Computed values

crystal  symmetry  theory  result
ordered In$_{0.75}$Ga$_{0.25}$N  Cm  r2SCAN  m$_h$* (harmonic average over directions) 0.129 m0
TlSbPBr  R3m  PBEsol  bulk modulus 36 GPa